Task: estimate the DFT (r2SCAN) result for Tm2V3Ge4 (space group P21/c).
Answer: rigidity modulus 86 GPa and Young's modulus E 202 GPa

Task: estimate the DFT (r2SCAN) result for Zr3Al (space group P63/mmc).
Answer: rigidity modulus 49 GPa and Young's modulus E 126 GPa
Measurements on Zr3Al (L1_2, Pm-3m) find a Young's modulus of 135 GPa.

Q: What does r²SCAN+rVV10 give for hexagonal Zr<sub>2</sub>CTe (space group P6<sub>3</sub>/mmc)?
A: The rigidity modulus is 99 GPa and the Young's modulus E is 242 GPa.

Q: What does DFT (r2SCAN) give for orthorhombic YTi<sub>2</sub>N<sub>2</sub> (space group Immm)?
A: The rigidity modulus is 119 GPa and the Young's modulus E is 287 GPa.